amorphous Ga2O3, Ga atom (bonded to 4 O; 3.99 Å from the defect) at an O vacancy holding two H (charge +2; as one H on metal and a hydroxyl; the missing O was bonded to 4 Ga; nearest metals Ga at 1.8 Å, Ga at 2.1 Å, Ga at 2.2 Å, Ga at 2.4 Å and Ga at 3.3 Å)
functional: HSE06 on r2SCAN geometries
remark: such values missed their lab check; a learned potential made the glass
quadrupole coupling C_Q of ⁷¹Ga: -3.9 MHz

gaseous ScOBr, name: bromooxoscandium
functional: ωB97X-D3(BJ)
Hirshfeld charge on the Sc atom: 0.86 e
Hirshfeld charge on the O atom: -0.55 e
Hirshfeld charge on the Br atom: -0.32 e

aqueous-phase hydrolysis of the Si-C linkage by H3O⁺ in the Si(OSiH3)(OH)2-CH3 cluster representing a low-κ organosilicate dielectric, 3 more waters included explicitly, 1 mol dm⁻³ etchant, proceeds dissociatively
functional: LC-ωPBE-D3(BJ)/SMD//B3LYP-D4
remark: this method missed its lab check; probably too high, as the hydronium must stay beside the bond
Gibbs energy of the reactant complex relative to the separated reactants (25 °C): 30.3 kJ/mol
Gibbs energy of the first transition state relative to the separated reactants (Si-C breaks and H transfer, 25 °C): 179.6 kJ/mol
Gibbs energy of the intermediate relative to the separated reactants (with the bond broken and nothing in its place, 25 °C): 164.6 kJ/mol
Gibbs energy of the product complex relative to the separated reactants (25 °C): -42.1 kJ/mol

amorphous InGaZnO4 of low density (4.75 g/cm³), Zn atom (bonded to 3 O; 2.54 Å from the defect) at interstitial H (charge -1; as a hydroxyl; nearest metals Zn at 2.4 Å, In at 2.5 Å, Zn at 2.5 Å, Zn at 2.9 Å and Ga at 3.1 Å)
functional: LAK on r2SCAN geometries
remark: such values missed their lab check; a learned potential made the glass; metals trap two of the electrons, and in HSE06 such forms are almost never as stable as charge +1
quadrupole coupling C_Q of ⁶⁷Zn: -49.2 MHz

a shorted capacitor of tetragonal (P4mm) PbZr0.5Ti0.5O3 (001) between Al(001) electrodes, 17 cation planes thick, ending in (Zr,Ti)O2, ordered alloy, fcc Al strained to fit the film, abrupt single-domain model
functional: LDA on r2SCAN+rVV10 geometries
remark: not checked against measurements; carriers spilled into the film in r2SCAN+rVV10, so barriers and fields reflect a pinned band edge, not the interface
out-of-plane electric field in the film (negative if it opposes the polarization): 1.8 MV/cm

reaction Rh(EtCp)* → Rh(cyclo[C(CHCH3)CHCHCHCH])* + H* on Rh(111) precovered with 3.0 I per nm², A = 1.01 nm²
functional: r2SCAN+rVV10//rev-vdW-DF2
remark: this method puts whole depositions too far uphill; the slab's lower magnetic state isn't used
reaction energy (each species adsorbed separately): -0.29 eV

fluorinated α-Al2O3 (0001) surface with an F coverage of 10.2 nm⁻², reaction Al(C2H5)* + F* + C2H6(g) → Al(C2H5)2* + HF(g) at a top Al atom (originally bonded to 3 F and 3 O), with surface reconstruction, 1.37 nm² surface cell
functional: RPBE//r2SCAN+rVV10
remark: not checked against measurements; a state may be metastable; the starting site has a lower form; the surface has many rebuilt forms, and lower ones may exist
reaction energy of the ligand's uptake: 3.09 eV

reaction Cu(NH3)(g) → Cu(g) + NH3(g)
functional: PBE0-D3(BJ)//ωB97X-D3(BJ)
remark: not checked against measurements
bond dissociation energy at 0 K: 0.52 eV

the reaction SiHN(CH3)2* → SiN(CH3)2* + H* on Mo(321)
functional: optB88-vdW//rev-vdW-DF2
remark: not checked against measurements
reaction energy (each species adsorbed separately): -0.62 eV

Ni5Al3 [Cmmm, #65], stoichiometric compound, cell setting with a < b
functional: RPBE + transition-state theory with r2SCAN vibrations
remark: the same calculation in r2SCAN missed its lab check on diffusion in compounds; a lower path may exist
Arrhenius activation energy at 300 °C of the net-transport (not tracer) diffusivity of whole formula units (along c): 2.63 eV
log10 of the net-transport (not tracer) diffusivity of whole formula units in cm²/s at 100 °C (along c): -36.5
log10 of the net-transport (not tracer) diffusivity of whole formula units in cm²/s at 300 °C (along c): -24.1
log10 of the net-transport (not tracer) diffusivity of whole formula units in cm²/s at 400 °C (along c): -20.7

SiGe (F-43m) with Bi on 1.56% of the Si sites (3.7×10²⁰ cm⁻³), ordered alloy, periodic array of neutral dopants, at the undoped r2SCAN lattice, no spin-orbit coupling
functional: r²SCAN
remark: the same calculation in HSE06 missed its lab check
Fermi level above the valence band edge: 0.879 eV
optical effective mass of the electrons: 0.349 m_e
unscreened plasma energy: 1.20 eV

adsorbed cyclic CH2CH2CHCHCH2CHCHCH on the IrAl(110) surface exposing both Al and Ir
functional: rev-vdW-DF2
net Bader charge on the adsorbate: -0.84 e
work function change on adsorption (one adsorbate per 1.02 nm²): -1.18 eV
highest harmonic wavenumber of the adsorbate: 2990 cm-1

amorphous 10:1:1 indium-gallium-zinc oxide, In atom (bonded to 5 O; 3.81 Å from the defect) at an O vacancy (charge +2; the missing O was bonded to 3 In; nearest metals In at 1.9 Å, In at 2.2 Å, In at 2.6 Å, In at 3.5 Å and In at 3.7 Å)
functional: r²SCAN
remark: not checked against measurements; a learned potential made the glass; the structure isn't a minimum in HSE06; includes a lasting rearrangement of the glass; without the cell's charged background, about 0.2 eV higher per unit of positive charge; with the core hole its sign may differ
initial-state In 1s binding-energy shift (relative to its element's mean in the defect-free film): 0.12 eV
initial-state In 1s binding-energy shift (relative to the same atom without the defect): 0.01 eV

the aqueous cleavage of the B-O bond of B(OH)2-OSi(OH)3 (a cluster model of borosilicate glass) by water, 3 further explicit waters, in pure water, associative path
functional: ωB97M-V/C-PCM//B3LYP-D4
remark: this method missed its lab check; the change with temperature is unreliable
log10 of the Eyring rate per bond in s⁻¹ (80 °C, in pure water): 2.6
log10 of the Eyring rate per bond in s⁻¹ (160 °C, in pure water): 2.7

antipolar orthorhombic (Pbca) Hf0.5Zr0.5O2 with Te on 12.5% of the cation sites, stress-free, one quasi-random Hf14Zr14Te4O64 cell
functional: r²SCAN
remark: not checked against measurements
energy relative to the polar Pca21 phase: 12.7 meV per formula unit

gaseous Mo(iPrCp)2⁻, doublet, anion of: bis(isopropylcyclopentadienyl)molybdenum
functional: ωB97X-D3(BJ)
shortest Mo-C distance (center to ligand): 2.247 Å
longest Mo-C distance (center to ligand): 2.253 Å
iPrCp-Mo-iPrCp angle: 177 degrees

alpha-quartz SiO2 [P3221], interstitial O, charge +1, spin 1/2, about C1 symmetry, nucleus: Si with 4 O at 1.60 to 1.64 Å, 3.92 Å from the atom with the most spin
functional: PBEsol on HSE06 geometries
remark: the isotropic part lacks core polarization
isotropic ²⁹Si hyperfine coupling a: 0.87 MHz
axial ²⁹Si hyperfine coupling b (A∥ = a + 2b): -0.27 MHz

bare TiN(100), reaction MoOCl4 → MoOCl3* + Cl* at a full inhibitor layer of pyridine (bound by pyridine → C5H4N* + ½ H2; 4.5 per nm²), 1.78 nm² cell, gas at 10 Pa
functional: transition-state theory on optB88-vdW//r2SCAN+rVV10
remark: not checked against measurements; a product has no bond to the surface, and might desorb; each molecule is taken to wait as the bound ion; its electronic state is in doubt; the adsorbed precursor is ionized, so this holds only at about one per cell; the product can fall back, so it assumes a further step that takes 1 s; with estimated vibrations
log10 of the net rate per site in s⁻¹, ignoring competing reactions (250 °C): -3.7
log10 of the net rate per site in s⁻¹, ignoring competing reactions (400 °C): -3.3
log10 of the net rate per site in s⁻¹, ignoring competing reactions (550 °C): -3.0

bare tungsten(110), reaction [C3H9O3Si]* + HfCp(NMe2)3 → NMe2* + [C3H9O3Si]Hf(C5H5)(NMe2)2* (HfCp(NMe2)3 = (cyclopentadienyl)tris(dimethylamido)hafnium) at a full inhibitor layer of trimethoxy(phenyl)silane (bound by SiPh(OMe)3 → SiC9H13O3* + ½ H2; 1.3 per nm²), 1.48 nm² surface unit cell, gas-phase pressure of 10 Pa
functional: transition-state theory on r2SCAN+rVV10
remark: not checked against measurements; a product has no bond to the surface, and might desorb; other bonds change too; with estimated vibrations
log10 of the net rate per site in s⁻¹, ignoring competing reactions (150 °C): -21.0
log10 of the net rate per site in s⁻¹, ignoring competing reactions (250 °C): -18.4
log10 of the net rate per site in s⁻¹, ignoring competing reactions (350 °C): -16.5

fcc-Ir(111)/bcc-Mo(110) (7 ML)/fcc-Ir(111) junction, bottom-up layer order, 15:14:15 surface meshes in the common cell, largest strain 1.4%, in-plane misorientation of close-packed rows 11° between layers 1 and 2 and 11° between layers 2 and 3, crystal axes of the two leads aligned
functional: GGA-PBEsol
remark: the same calculation in r2SCAN missed its lab check; an idealized interface
work of adhesion (between the Mo and the upper Ir): 5.43 J/m²

amorphous Ni2Si (a-Ni2Si), melted and then quenched
functional: LDA on PBEsol geometries
remark: a learned potential made the glass
density of states at the Fermi level: 0.50 states/(eV atom)
energy above the Pnma crystal: 0.145 eV/atom

SnO2 (amorphous), reaction Sn-O + HF → Sn-F + H-O of one molecule with one Sn-O bond, for one 1.93 Å Sn–O bond chosen for its low-energy transition state, attacked Sn coordinated by 5 O, leaving O by 2 Sn, Sn–O–Sn angle 141°
functional: PBE0-D3(BJ) on r2SCAN+rVV10 geometries
remark: the same calculation in r2SCAN+rVV10 missed its lab check on reaction energies; a learned potential made the glass; other bonds change too; the search is unsure in glasses with a metal; the molecule falls apart with no barrier; the attacked bond doesn't fully break
reaction energy (from the free gas and the empty glass, negative if favourable): -1.54 eV

formation of cyclo[CH(SiH)CHCHCHCH]* and H* from cyclo[CH(SiH2)CHCHCHCH]* on the NiSi(111) facet with Ni/Si termination
functional: RPBE//rev-vdW-DF2
remark: the surface itself rearranges; a lower path, on which other bonds change too, may exist
activation barrier from the adsorbed reactant: 0.51 eV

metal-insulator-metal stack (monoclinic HfO2(010), W(110) electrodes, O excess of 5.6 atoms/nm²), W atom (bonded to 2 O at 2.08 to 2.09 Å and 9 W at 2.70 to 3.23 Å; bonded to the added O; in the electrode's outer plane) at interstitial O (1.5 Å into the monoclinic HfO2(010) from the electrode's outer plane) in a stack
functional: PBEsol ΔSCF on r2SCAN geometries
remark: atoms' shifts narrowly missed their lab check; one small model of the interface
core-level W 4f7/2 binding energy (from the Fermi level, calibrated to one measured line): 31.40 eV
core-level W 4f binding-energy shift (relative to the mean line inside the electrode without the defect): 0.25 eV
initial-state part of the W 4f shift (relative to the mean line inside the electrode without the defect): 0.38 eV
final-state (screening) part of the W 4f shift (relative to the mean line inside the electrode without the defect): -0.13 eV

free-standing 2H-MoS2 monolayer with La at the Mo site
functional: rev-vdW-DF2
remark: a further charge may be stable
most stable charge with Fermi level in mid gap: -1 e

chlorine transfer from adsorbed SiCl2CH3 to the Si-terminated TiSi(210) surface (b < c < a setting) to form adsorbed SiClCH3
functional: RPBE//rev-vdW-DF2
remark: not checked against measurements
reaction energy (each species adsorbed separately): -0.11 eV

gas-phase dissociative ionization e⁻ + BCl3(thf) → BCl2(thf) + Cl⁺ + 2 e⁻, thf: tetrahydrofuran
functional: PBE0-D3(BJ)//ωB97X-D3(BJ)
remark: not checked against measurements
thermochemical threshold energy at 0 K: 17.87 eV

interstitial O2 molecule in a-InZnO with In:Zn = 2:1, site beside a cavity, triplet O2 when q = 0, no metal–O bond at either end
functional: DD-PBE0
remark: a learned potential made the glass; not checked against measurements, and a related check on crystals missed; one site in one model
effective correlation energy U: 0.94 eV

hydroxylated m-HfO2(-111) with terminal and bridging OH coverages of 2.3 and 2.3 nm⁻², Cl atom (bonded to Hf of the surface) of reacted SOCl2 (split into ClOS (on Hf and O) and Cl (on Hf)), surface concentration Γ = 0.76 nm⁻²
functional: r2SCAN+rVV10
remark: other products may be lower
bond length Cl-Hf (to the surface): 2.51 Å
height above the adsorbate-free surface's top heavy atom: 0.9 Å

wurtzite ZnO with In on 4.17% of the cation sites and compensating vacancies on 2.08% of the cation sites, stress-free, one quasi-random Zn45In2O48 cell
functional: GGA-PBEsol
remark: not checked against measurements; the gap is narrow, which makes responses unsure
static permittivity perpendicular to c (at fixed strain): 10.40
static permittivity along c (at fixed strain): 12.07

gas-phase reaction SiCl3(StBu) → SiCl3(SH) + Me2C=CH2
functional: ωB97M-V//PBE0-D3(BJ)
remark: not checked against measurements
reaction enthalpy at 298 K: 77.4 kJ/mol
Gibbs energy of reaction at 298 K and 1 bar: 21 kJ/mol
Gibbs energy of reaction at 500 K and 1 bar: -19 kJ/mol
Gibbs energy of reaction at 700 K and 1 bar: -59 kJ/mol

aqueous deprotonation C5H8NO4⁻ → C5H7NO4²⁻ + H⁺, ligand, in any protonation state: L-glutamate
functional: r2SCAN-D4/SMD//B3LYP-D4 with no outer waters and a literature proton hydration energy
remark: the same calculation in ωB97M-V/SMD missed its lab check; the method's mean absolute error on like measurements is 3.4 log units
pKa at 25 °C: 15.7